## bare Ta(110) slab, surface Ta atom (bonded to 10 Ta, and to C and O of the adsorbate; 0.1 Å above the adsorbate-free surface's top heavy atom) beside intact adsorbed acetic acid, coverage = 0.81/nm2
r2SCAN on r2SCAN+rVV10 geometries results
remark: at best metastable, as a reacted form is lower
Bader charge of Ta (ground state): 0.30 e
Bader charge of Ta (with the core hole, counting its charge): -0.41 e